Simulation summary

* cubic CaF2, substitutional copper impurity at the calcium site: DD-RSH-CAM (remark: this charge state isn't settled) distance from the Cu atom to its nearest neighbour, Ca (charge -4) 2.85 Å, displacement of the Cu atom from the lattice site (charge -4) 1.07 Å